When Hf2Zr16Zn3N3 [P-1, no. 2] (far configuration) is calculated with HSE06 (remark: doubtful: it includes the strain energy of another functional's geometry), the pair interaction energy E_int (negative values indicate attraction) is 0.009 eV.
When a Ce substitutional on Ba (Ce_{Ba}) in orthorhombic barium titanate (1 of 6 replaced) is calculated with OFR2 (remark: doubtful: it includes the strain energy of another functional's geometry), the energy of substitution is -0.51 eV.
We ran HSE06 on a BaAsF(0 0 1) slab [Cmcm, no. 63] (t_film = 4.3 Å) (remark: doubtful: this k-mesh is coarse for a metal) and found that its workfunction is 3.59 eV.
We ran r2SCAN on a Sr2ZnNAs(1 0 0) slab [P21/m, no. 11] (t_film = 13.0 Å) and found that its γ_surf is 0.64 J/m².
When S substituting for O in CaSc2O4 [I41/amd] (1 in 16) is calculated with PBEsol, the calculated max. energy gap near E_F is 2.993 eV and the calculated E_gap (HOMO-LUMO) is 2.993 eV.
We ran HSE06 on a neutral Ge vacancy in LaIrGe [P63/mmc] (24-atom cell, from the pure elements) (remark: doubtful: it includes the strain energy of another functional's geometry) and found that its energy of formation is 2.61 eV.
When Bi substituting for Pb in NiPbF6 [R-3] (1 in 4) is calculated with PBEsol+DMFT, the largest long-lived d-shell local moment in the paramagnetic state is 1.904 μ_B and the maximum short-time (τ = 0) d-shell moment is 1.930 μ_B.
We ran PET-OMat-S (machine-learned potential) on ScFe4As2 [P42/mnm, no. 136] and found that its heat of formation is -0.40 eV/atom.
We ran MACE-MPA-0 (machine-learned potential) on ZrTa3Al2C2 [P3m1, no. 156] and found that its compression modulus is 178 GPa.
We ran r2SCAN on an Ir substitutional on Al (Ir_{Al}) in B2 cobalt aluminide (1 of 16 replaced) and found that its unit-cell edge length a is 2.833 Å, its ⟨d_NN⟩ (dopant site, 8-fold coordination) is 2.493 Å and its volume change per atom is 1.064 %.
We ran HSE06 on a RaCoN3(0 1 0) slab [C2/m, no. 12] (t_film = 4.5 Å) and found that its E_vac − E_CBM is 1.63 eV.
When Hf3TiO8 [Pm, no. 6] is calculated with PBE0, the calculated max. energy gap near E_F is 4.740 eV and the calculated E_gap (HOMO-LUMO) is 4.740 eV.
When Pb4SSeTe2 [R-3m] is calculated with HSE06, the calculated max. energy gap near E_F is 0.959 eV and the calculated E_gap (HOMO-LUMO) is 0.959 eV.
We ran PBEsol on RbNbI2Cl4 [P-1, no. 2] and found that its compression modulus is 8 GPa.
We ran HSE06 on the (11-20) surface of ZnMoN2 [P63/mmc] (5.8 Å film) (remark: doubtful: it includes the strain energy of another functional's geometry) and found that its γ_surf is 2.67 J/m².
When a Ta5Mo4Pt(1 0 1) slab [P4/mmm, no. 123] (t_film = 9.5 Å) is calculated with r2SCAN, the γ_surf is 3.19 J/m².
We ran MS0 on a Ta substitutional on Zr (Ta_{Zr}) (next to 6 Hf and 6 Zr) in HfZr2 [P-62m, no. 189] (25% Ta doping) and found that its electronic DOS in a window of about ±0.4 eV centered on the Fermi energy is 1.153 states/eV per atom.
We ran PET-OMAD-S (machine-learned potential) on YScCTe [P63mc, no. 186] (remark: without LO-TO splitting) and found that its maximum zone-center phonon frequency (no LO-TO splitting) is 458 1/cm.
We ran HISS on the (010) surface of InGa2AsSb2 [Imm2] (12.9 Å film) and found that its VBM depth below vacuum is 5.25 eV.
We ran r²SCAN+SOC on TaNb3Pd8 [Immm, no. 71] and found that its calculated electronic band gap is 0.00 eV.
We ran PBEsol on a nickel selenide(1 0 1) slab [P42/mnm, no. 136] (t_film = 9.3 Å) and found that its γ_surf is 0.64 J/m².
When a neutral vacancy on the Zn sublattice (V_{Zn}) (site 1 of 2) in CdSnZn2O4 [Pm, no. 6] (supercell size: 32 atoms, reference: pure elements) is calculated with r²SCAN+D3(BJ) (remark: doubtful: a label or description may not fit the structure that was computed), the energy of formation is 3.91 eV.
We ran HSE06 on a neutral Hf-on-Nb antisite (site 2 of 5) in HfNb11 [C2/m] (36-atom cell) and found that its electronic DOS in a window of about ±0.4 eV centered on the Fermi energy is 1.135 states/eV per atom.
When a neutral vacancy on the O sublattice (V_{O}) in La2Y4Sn3O2 [I4/mmm, no. 139] (supercell size: 33 atoms) is calculated with HSE06 (remark: doubtful: the average over energy may be far from the value at the Fermi level itself, and can even change the other way), the electronic DOS in a window of about ±0.4 eV centered on the Fermi energy is 0.518 states/eV per atom.